{"formula": "amorphous HfAl2O5", "case": "one Ne atom", "xc": "transition-state theory on PBE0-D3(BJ) on r2SCAN+rVV10 geometries", "remark": "not checked against measurements; a learned potential made the glass; uncertain by an order of magnitude or more; a real film may be far more permeable; in some cells the top is approximate, as no saddle converged, or what the saddle joins is unconfirmed, or the barrier is only a lower bound for its path", "log10 of the permeability in mol/(m s Pa) (dilute gas, 25 °C, median over 5 cells)": -66.6, "log10 of the permeability in mol/(m s Pa) (dilute gas, 200 °C, median over 5 cells)": -47.2, "log10 of the permeability in mol/(m s Pa) (dilute gas, 400 °C, median over 5 cells)": -37.4}
{"formula": "amorphous GeO2", "case": "one H2O molecule, at one cell's bottleneck, in a ring of 11 Ge and 11 O atoms, centred 2.18 Å from the nearest atom of the undisturbed glass, closest contact H to O 1.89 Å", "xc": "transition-state theory on r2SCAN+rVV10", "remark": "not checked against measurements; a learned potential made the glass; may hold only below about 10^-1 Pa; uncertain by an order of magnitude or more; a real film may be far more permeable", "log10 of the permeability in mol/(m s Pa) (that cell's, dilute gas, 25 °C)": -12.9}
{"formula": "non-crystalline GeS2", "case": "one H2O molecule, at the limiting aperture of a single model cell, centered 2.58 Å from the closest atom of the undeformed glass, with a nearest contact of 2.44 Å from diffusant H to network S", "xc": "transition-state theory on r2SCAN+rVV10", "remark": "not checked against measurements; a learned potential made the glass; what the saddle joins is unconfirmed; the barrier is only a lower bound for its path; one of the path's saddles is unconfirmed, so the barrier may be too low; a lower path may be missing; uncertain by an order of magnitude or more; a real film may be far more permeable", "log10 of the permeability in mol/(m s Pa) (that cell's, dilute gas, 200 °C)": -16.4, "log10 of the permeability in mol/(m s Pa) (that cell's, dilute gas, 400 °C)": -15.8}
{"formula": "non-crystalline Zr2Al2O7", "case": "one Ne atom, at one cell's bottleneck, in a ring of 4 Al, 1 Zr and 5 O atoms, centred 0.91 Å from the nearest atom of the undisturbed glass, closest contact Ne to O 2.24 Å", "xc": "transition-state theory on r2SCAN+rVV10", "remark": "not checked against measurements; a learned potential made the glass; bonds of the glass change; uncertain by an order of magnitude or more; a real film may be far more permeable", "log10 of the permeability in mol/(m s Pa) (that cell's, dilute gas, 25 °C)": -68.5, "log10 of the permeability in mol/(m s Pa) (that cell's, dilute gas, 200 °C)": -48.5, "log10 of the permeability in mol/(m s Pa) (that cell's, dilute gas, 400 °C)": -38.3}
{"formula": "non-crystalline ZrSiO4", "case": "one Kr atom, at one cell's bottleneck, in a ring of 5 Zr, 4 Si and 9 O atoms, centred 1.84 Å from the nearest atom of the undisturbed glass, closest contact Kr to O 2.63 Å", "xc": "transition-state theory on r2SCAN+rVV10", "remark": "not checked against measurements; a learned potential made the glass; bonds of the glass change; uncertain by an order of magnitude or more; a real film may be far more permeable", "log10 of the permeability in mol/(m s Pa) (that cell's, dilute gas, 25 °C)": -51.0, "log10 of the permeability in mol/(m s Pa) (that cell's, dilute gas, 200 °C)": -37.4, "log10 of the permeability in mol/(m s Pa) (that cell's, dilute gas, 400 °C)": -30.5, "log10 of the permeability in mol/(m s Pa) (that cell's, dilute gas, 900 °C)": -23.6}
{"formula": "silicon-rich hydrogenated amorphous silicon nitride (SiN:H) with 13% H (modelled as Si52N56H16)", "case": "one NH3 molecule, at one cell's bottleneck, in a ring of 10 Si and 6 N atoms, centred 1.33 Å from the nearest atom of the undisturbed glass, closest contact H to H 1.65 Å", "xc": "transition-state theory on r2SCAN+rVV10", "remark": "not checked against measurements; the glass is a bond-switching model; may hold only below about 10^5 Pa; for the intact gas, which may also react with the glass; a lower path may be missing; uncertain by an order of magnitude or more; a real film may be far more permeable", "log10 of the permeability in mol/(m s Pa) (that cell's, dilute gas, 25 °C)": -48.5}
{"formula": "non-crystalline As2Se3", "case": "one CH4 molecule", "xc": "transition-state theory on rev-vdW-DF2 on r2SCAN+rVV10 geometries", "remark": "not checked against measurements; a learned potential made the glass; uncertain by an order of magnitude or more; a real film may be far more permeable; in some cells one of the path's saddles is unconfirmed, so the barrier may be too low, or a lower path may be missing", "log10 of the permeability in mol/(m s Pa) (dilute gas, 25 °C, median over 5 cells)": -30.8, "log10 of the permeability in mol/(m s Pa) (dilute gas, 200 °C, median over 5 cells)": -24.8, "log10 of the permeability in mol/(m s Pa) (dilute gas, 400 °C, median over 5 cells)": -21.7}
{"formula": "non-crystalline TiSi2O6", "case": "one Kr atom, at one cell's bottleneck, in a ring of 1 Ti, 7 Si and 8 O atoms, centred 1.77 Å from the nearest atom of the undisturbed glass, closest contact Kr to O 2.76 Å", "xc": "transition-state theory on r2SCAN+rVV10", "remark": "not checked against measurements; a learned potential made the glass; uncertain by an order of magnitude or more; a real film may be far more permeable", "log10 of the permeability in mol/(m s Pa) (that cell's, dilute gas, 25 °C)": -44.6, "log10 of the permeability in mol/(m s Pa) (that cell's, dilute gas, 200 °C)": -33.5, "log10 of the permeability in mol/(m s Pa) (that cell's, dilute gas, 400 °C)": -27.8, "log10 of the permeability in mol/(m s Pa) (that cell's, dilute gas, 900 °C)": -22.1}